* BaCaTc2O8 (space group P-3m1): r2SCAN shifted to the HSE06 gap long-wavelength index of refraction 1.97, high-frequency dielectric constant ε∞ 3.87, n at 589 nm 1.44, Δn (long-wavelength limit) 0.170, double refraction for 589 nm light 1.313, optical absorption edge at 1 μm⁻¹ (direct transitions only) 1.77 eV
* K2FeS2F (space group P-3m1): r2SCAN shifted to the HSE06 gap long-wavelength index of refraction 2.42, high-frequency dielectric constant ε∞ 5.87, n at 589 nm 3.91, Δn (long-wavelength limit) 0.522, double refraction for 589 nm light 2.269, optical absorption edge at 1 μm⁻¹ (direct transitions only) 2.02 eV
* Rb2TiI4F2 (space group C2/m): r2SCAN+rVV10 shifted to the HSE06 gap long-wavelength index of refraction 2.05, high-frequency dielectric constant ε∞ 4.19, n at 589 nm 2.74, Δn (long-wavelength limit) 0.411, double refraction for 589 nm light 1.591, optical absorption edge at 1 μm⁻¹ (direct transitions only) 2.05 eV
* Ra2OsH6 (space group Fm-3m): r2SCAN shifted to the HSE06 gap long-wavelength index of refraction 2.06, high-frequency dielectric constant ε∞ 4.23, n at 589 nm 2.12, Abbe number 23, optical absorption edge at 1 μm⁻¹ (direct transitions only) 3.37 eV, calculated offset of the absorption onset above the band gap 0.43 eV
* Lu3AgO6 (space group P-1): r2SCAN shifted to the HSE06 gap long-wavelength index of refraction 2.30, high-frequency dielectric constant ε∞ 5.31, n at 589 nm 2.52, Δn (long-wavelength limit) 0.497, double refraction for 589 nm light 0.710, optical absorption edge at 1 μm⁻¹ (direct transitions only) 2.53 eV
* C10H14F3NO3S (space group P21): r2SCAN+rVV10 shifted to the HSE06 gap long-wavelength index of refraction 1.60, high-frequency dielectric constant ε∞ 2.55, n at 589 nm 1.62, Δn (long-wavelength limit) 0.111, double refraction for 589 nm light 0.124, Abbe number 45
* Cs3O(NO2) (space group I4cm): r2SCAN shifted to the HSE06 gap long-wavelength index of refraction 1.84, high-frequency dielectric constant ε∞ 3.38, n at 589 nm 1.57, Δn (long-wavelength limit) 0.065, double refraction for 589 nm light 0.031, optical absorption edge at 1 μm⁻¹ (direct transitions only) 1.27 eV
* KFePdO4 (space group P2/m): r2SCAN+U shifted to the HSE06 gap long-wavelength index of refraction 2.18, high-frequency dielectric constant ε∞ 4.74, n at 589 nm 2.30, Δn (long-wavelength limit) 0.371, double refraction for 589 nm light 0.449, optical absorption edge at 1 μm⁻¹ (direct transitions only) 3.05 eV
* Rb4Nd3SmSe8 (space group R-3m): r2SCAN+rVV10 shifted to the HSE06 gap long-wavelength index of refraction 2.28, high-frequency dielectric constant ε∞ 5.20, n at 589 nm 2.44, Δn (long-wavelength limit) 0.124, double refraction for 589 nm light 0.175, optical absorption edge at 1 μm⁻¹ (direct transitions only) 3.19 eV
* BaIn2P2 (space group P21/m): r2SCAN+rVV10 shifted to the HSE06 gap long-wavelength index of refraction 3.30, high-frequency dielectric constant ε∞ 10.9, n at 589 nm 3.98, Δn (long-wavelength limit) 0.090, double refraction for 589 nm light 0.067, optical absorption edge at 1 μm⁻¹ (direct transitions only) 1.49 eV
* Cs2TlRhBr6 (space group Fm-3m): r2SCAN+rVV10 shifted to the HSE06 gap long-wavelength index of refraction 2.39, high-frequency dielectric constant ε∞ 5.69, n at 589 nm 3.51, optical absorption edge at 1 μm⁻¹ (direct transitions only) 2.08 eV, calculated offset of the absorption onset above the band gap 0.01 eV, optical absorption edge at 10 μm⁻¹ (direct transitions only) 2.14 eV
* C10H6N4O4 (space group P21/c): r2SCAN+rVV10 shifted to the HSE06 gap long-wavelength index of refraction 1.88, high-frequency dielectric constant ε∞ 3.53, n at 589 nm 1.97, Δn (long-wavelength limit) 0.457, double refraction for 589 nm light 0.536, Abbe number 12
* Ba2(Se2O5)(SeO3) (space group P-1): r2SCAN shifted to the HSE06 gap long-wavelength index of refraction 1.76, high-frequency dielectric constant ε∞ 3.11, n at 589 nm 1.80, Δn (long-wavelength limit) 0.101, double refraction for 589 nm light 0.116, Abbe number 34
* triclinic bismuth nickelate: r2SCAN+U shifted to the HSE06 gap long-wavelength index of refraction 2.64, high-frequency dielectric constant ε∞ 6.98, n at 589 nm 3.22, Δn (long-wavelength limit) 0.190, double refraction for 589 nm light 0.468, optical absorption edge at 1 μm⁻¹ (direct transitions only) 1.83 eV
* Rb3NbF6 (space group P-1): r2SCAN shifted to the HSE06 gap long-wavelength index of refraction 1.47, high-frequency dielectric constant ε∞ 2.17, n at 589 nm 1.48, Δn (long-wavelength limit) 0.018, double refraction for 589 nm light 0.020, optical absorption edge at 1 μm⁻¹ (direct transitions only) 4.69 eV
* KPuSe4 (space group P4/nbm): r2SCAN+rVV10 shifted to the HSE06 gap long-wavelength index of refraction 2.64, high-frequency dielectric constant ε∞ 6.96, n at 589 nm 2.73, Δn (long-wavelength limit) 0.622, double refraction for 589 nm light 0.589, optical absorption edge at 1 μm⁻¹ (direct transitions only) 1.80 eV